r2SCAN predicts that Au2Pd5Zn (space group I4/mmm, tetragonal) has an elastic constant (C11) of 242 GPa, an elastic constant (C12) of 116 GPa, an elastic constant (C13) of 156 GPa, an elastic constant (C33) of 213 GPa, an elastic constant (C44) of 73.8 GPa and an elastic constant (C66) of 35.0 GPa.
r2SCAN gives AuZr2 (space group C2/m, monoclinic) an elastic constant (C11) of 151 GPa, an elastic constant (C12) of 78.8 GPa, an elastic constant (C13) of 124 GPa, an elastic constant (C22) of 175 GPa, an elastic constant (C23) of 103 GPa and an elastic constant (C33) of 176 GPa.
r2SCAN predicts that CoGe2Lu2 (space group C2/m, monoclinic) has an elastic constant (C11) of 197 GPa, an elastic constant (C12) of 57.9 GPa, an elastic constant (C13) of 49.7 GPa, an elastic constant (C22) of 196 GPa, an elastic constant (C23) of 70.9 GPa and an elastic constant (C33) of 178 GPa.
r2SCAN predicts that AgRuY3 (space group C2/m, monoclinic) has an elastic constant (C11) of 144 GPa, an elastic constant (C12) of 39.9 GPa, an elastic constant (C13) of 38.2 GPa, an elastic constant (C22) of 114 GPa, an elastic constant (C23) of 45.4 GPa and an elastic constant (C33) of 95.3 GPa.
r2SCAN+rVV10 gives C12H12Dy2N2O16 (space group P-1, triclinic) an elastic constant (C11) of 55.5 GPa, an elastic constant (C12) of 35.3 GPa, an elastic constant (C13) of 36.6 GPa, an elastic constant (C22) of 66.6 GPa, an elastic constant (C23) of 34.1 GPa and an elastic constant (C33) of 56.8 GPa.
r2SCAN predicts that Pd2Sc (space group C2/m, monoclinic) has an elastic constant (C46) of 1.5 GPa.
r2SCAN+rVV10 gives BaHfSe3 (space group C2/c, monoclinic) (remark: elastically unstable) an elastic constant (C46) of -2.9 GPa.
r2SCAN predicts that BaAgAuS2 (space group Cmme) has an elastic constant (C44) of 24.5 GPa, an elastic constant (C55) of 28.3 GPa and an elastic constant (C66) of 7.3 GPa.
r2SCAN+rVV10 predicts that Cd2Hg2MgTe5 (space group I-4m2, tetragonal) has an elastic constant (C11) of 64.3 GPa, an elastic constant (C12) of 25.3 GPa, an elastic constant (C13) of 36.8 GPa, an elastic constant (C33) of 51.5 GPa, an elastic constant (C44) of 19.3 GPa and an elastic constant (C66) of 7.8 GPa.
r2SCAN predicts that Ca6RhSr (space group C2/c, monoclinic) has an elastic constant (C46) of 1.1 GPa.
r2SCAN predicts that Cu2HfNbSi4 (space group P4mm, tetragonal) has an elastic constant (C11) of 286 GPa, an elastic constant (C12) of 110 GPa, an elastic constant (C13) of 102 GPa, an elastic constant (C33) of 232 GPa, an elastic constant (C44) of 131 GPa and an elastic constant (C66) of 137 GPa.
r2SCAN gives AlCuMnNi (space group F-43m, cubic) an elastic constant (C11) of 177 GPa, an elastic constant (C12) of 133 GPa and an elastic constant (C44) of 118 GPa.
r2SCAN gives Fe2P2Sr (space group I4/mmm, tetragonal) an elastic constant (C11) of 148 GPa, an elastic constant (C12) of 24.5 GPa, an elastic constant (C13) of 36.4 GPa, an elastic constant (C33) of 84.0 GPa, an elastic constant (C44) of 37.6 GPa and an elastic constant (C66) of 62.4 GPa.
r2SCAN predicts that BaO7Te3 (space group P21/c, monoclinic) has an elastic constant (C46) of -4.3 GPa.
r2SCAN predicts that AuBa2Ge2Zn (space group P-6m2, hexagonal) has an elastic constant (C11) of 97.5 GPa, an elastic constant (C12) of 40.1 GPa, an elastic constant (C13) of 25.2 GPa, an elastic constant (C33) of 73.9 GPa and an elastic constant (C44) of 26.7 GPa.
r2SCAN+rVV10 predicts that C3H10Br3HgN (space group P21/c, monoclinic) has an elastic constant (C46) of 1.0 GPa.
r2SCAN+rVV10 predicts that GeSe2Zn (space group R3m, rhombohedral) has an elastic constant (C11) of 86.7 GPa, an elastic constant (C12) of 41.3 GPa, an elastic constant (C13) of 28.0 GPa, an elastic constant (C33) of 73.2 GPa, an elastic constant (C44) of 19.3 GPa and an elastic constant (C14) of 2.2 GPa.
r2SCAN gives Ba4O12Ta2TiZn (space group P4/mmm, tetragonal) an elastic constant (C11) of 297 GPa, an elastic constant (C12) of 81.1 GPa, an elastic constant (C13) of 113 GPa, an elastic constant (C33) of 256 GPa, an elastic constant (C44) of 105 GPa and an elastic constant (C66) of 73.0 GPa.
r2SCAN predicts that Ca2Li3PaS6 (space group C2/m, monoclinic) has an elastic constant (C11) of 94.3 GPa, an elastic constant (C12) of 27.9 GPa, an elastic constant (C13) of 20.2 GPa, an elastic constant (C22) of 82.6 GPa, an elastic constant (C23) of 16.1 GPa and an elastic constant (C33) of 66.4 GPa.
r2SCAN+rVV10 predicts that Bi3Sb2 (space group Cm) has an elastic constant (C11) of 89.2 GPa, an elastic constant (C12) of 25.9 GPa, an elastic constant (C13) of 23.7 GPa, an elastic constant (C22) of 88.5 GPa, an elastic constant (C23) of 24.0 GPa and an elastic constant (C33) of 36.7 GPa.
r2SCAN gives Ba8AuGa2 (space group C2/m) an elastic constant (C46) of 0.7 GPa.
r2SCAN predicts that CaLa3Rh8 (space group R3m, rhombohedral) has an elastic constant (C11) of 212 GPa, an elastic constant (C12) of 112 GPa, an elastic constant (C13) of 103 GPa, an elastic constant (C33) of 222 GPa, an elastic constant (C44) of 41.1 GPa and an elastic constant (C14) of -12.3 GPa.
r2SCAN+rVV10 predicts that Ag2GeRb2S4 (space group C2/c, monoclinic) has an elastic constant (C46) of -0.2 GPa.
r2SCAN gives LaN6Y5 (space group C2/m, monoclinic) an elastic constant (C11) of 314 GPa, an elastic constant (C12) of 86.5 GPa, an elastic constant (C13) of 83.0 GPa, an elastic constant (C22) of 312 GPa, an elastic constant (C23) of 82.9 GPa and an elastic constant (C33) of 316 GPa.
r2SCAN gives Na2SeO3 (space group P21/c) an elastic constant (C46) of -1.2 GPa.
r2SCAN+rVV10 gives AlPSSe3 (space group P1, triclinic) an elastic constant (C24) of 0.9 GPa, an elastic constant (C25) of -0.5 GPa, an elastic constant (C26) of 2.5 GPa, an elastic constant (C34) of -1.7 GPa, an elastic constant (C35) of 2.4 GPa and an elastic constant (C36) of -1.1 GPa.
r2SCAN gives La2FeAgN (space group P4/mmm) an elastic constant (C11) of 147 GPa, an elastic constant (C12) of 47.9 GPa, an elastic constant (C13) of 45.7 GPa, an elastic constant (C33) of 219 GPa, an elastic constant (C44) of 33.8 GPa and an elastic constant (C66) of 20.2 GPa.
r2SCAN+rVV10 predicts that C16H15 (space group P-1, triclinic) has an elastic constant (C11) of 16.9 GPa, an elastic constant (C12) of 10.4 GPa, an elastic constant (C13) of 8.2 GPa, an elastic constant (C22) of 15.3 GPa, an elastic constant (C23) of 8.0 GPa and an elastic constant (C33) of 19.2 GPa.
r2SCAN predicts that Mo2Rh2Pt5 (space group C2/m) has an elastic constant (C11) of 440 GPa, an elastic constant (C12) of 232 GPa, an elastic constant (C13) of 172 GPa, an elastic constant (C22) of 411 GPa, an elastic constant (C23) of 227 GPa and an elastic constant (C33) of 459 GPa.
r2SCAN gives Sc5Se7 (space group C2/m, monoclinic) an elastic constant (C11) of 127 GPa, an elastic constant (C12) of 47.1 GPa, an elastic constant (C13) of 48.0 GPa, an elastic constant (C22) of 145 GPa, an elastic constant (C23) of 37.5 GPa and an elastic constant (C33) of 134 GPa.
r2SCAN predicts that Al3Ta2Zn (space group P63/mmc, hexagonal) has an elastic constant (C11) of 318 GPa, an elastic constant (C12) of 79.9 GPa, an elastic constant (C13) of 89.7 GPa, an elastic constant (C33) of 337 GPa and an elastic constant (C44) of 111 GPa.
r2SCAN gives Hf4MoS (space group C2/m, monoclinic) an elastic constant (C46) of -0.8 GPa.